Task: estimate the r²SCAN result for TiSi2-type TiGe2.
Answer: mass density 6.75 g/cc, formation energy ΔE_cp relative to the most competing phases 48 meV per atom, cohesive energy E_c 4.53 eV/atom and DOS at the Fermi level 0.33 per eV per atom
When it is measured, the density is 6.69 g/cm³ (TiSi2 type, X-ray).

Task: estimate the r2SCAN+rVV10 with HSE06 band edges result for the cubic InSb(100)/cubic GeTe(100) heterojunction.
Answer: ΔE_v (InSb relative to GeTe) -0.131 eV and ΔE_c (InSb relative to GeTe) -0.324 eV

Q: What does r2SCAN+rVV10 give for Pm-3n Cr3Si(111) on R-3 CaSnO3(0001)?
A: The shortest interfacial contact distance is 1.93 Å and the interface dipole is 3.71 eV.

Task: estimate the r²SCAN result for FeCo3Ge (space group Cmcm).
Answer: ΔE_f -0.13 eV/atom

Task: estimate the r2SCAN+rVV10 with HSE06 band edges result for the hexagonal Ba4Ta2O9(0001)/hexagonal CaIn2P2(0001) heterojunction.
Answer: ΔE_v (Ba4Ta2O9 relative to CaIn2P2) -2.69 eV and ΔE_c (Ba4Ta2O9 relative to CaIn2P2) 1.77 eV

Q: What does r2SCAN+rVV10 with HSE06 band edges give for P63/mmc Ti(10-10) on I41/amd ZrSiO4(110) (remark: this method failed a lab check: a barrier's change between two metals on one substrate)?
A: The electron barrier height is 1.43 eV and the hole barrier height is 5.06 eV.

Q: What does r2SCAN+rVV10 give for a cubic Xe(111)/trigonal SrMg2As2(0001) junction, fit 3?
A: The work of separation is 0.150 J/m^2, the shortest interfacial contact distance is 3.50 Å and the interface dipole is -0.376 eV.

Q: What does r2SCAN+rVV10 with HSE06 band edges give for the rhombohedral NaInSe2(10-14)/tetragonal CdSiAs2(110) heterojunction?
A: The ΔE_v (NaInSe2 relative to CdSiAs2) is -1.32 eV and the ΔE_c (NaInSe2 relative to CdSiAs2) is -0.989 eV.

Task: estimate the r2SCAN+rVV10 result for a cubic Si(100)/hexagonal SrP(10-10) junction.
Answer: work of separation 1.81 J/m^2, shortest interfacial contact distance 2.26 Å and interface dipole 1.87 eV

Q: What does r2SCAN+rVV10 with HSE06 band edges give for TiNBr/In2Se3-tet bilayer (remark: unreliable, as it has next to no gap; this method failed a lab check: barrier for holes)?
A: The ΔE_v (In2Se3-tet relative to TiNBr) is 1.15 eV.

Task: estimate the r2SCAN+rVV10 with HSE06 band edges result for PtTe2 on Mo0.75W0.25S2 (remark: this method failed a lab check: barrier for holes).
Answer: ΔE_v (Mo0.75W0.25S2 relative to PtTe2) -1.50 eV

Task: estimate the r2SCAN+rVV10 with HSE06 band edges result for the cubic MgAl2O4(110)/tetragonal BaTiO3(110) heterojunction.
Answer: ΔE_v (MgAl2O4 relative to BaTiO3) -0.533 eV and ΔE_c (MgAl2O4 relative to BaTiO3) 3.45 eV